First-principles data

Q: What does RPBE + defect scattering theory give for interstitial B in Au (space group Fm-3m)?
A: The dρ_0/dc (c → 0) is 4.59 μΩ cm per at.%.

Task: estimate the RPBE result for pseudomorphic Zr on Ta(100) (remark: the same calculation in r2SCAN+rVV10 missed its lab check on wetting).
Answer: layer 1 addition energy per atom, relative to the equilibrium bulk metal (negative: wets) -0.72 eV, layer 2 addition energy per atom, relative to the equilibrium bulk metal 0.29 eV, layer 3 addition energy per atom, relative to the equilibrium bulk metal 0.01 eV, first-monolayer wetting energy per unit area relative to the bulk metal (negative = wetting) -1.03 J/m², mean adatom binding energy in the first ML, gas-phase atom reference (positive = bound) 6.37 eV and energy per film atom to move the first monolayer from on top of the substrate to just below its top layer 1.36 eV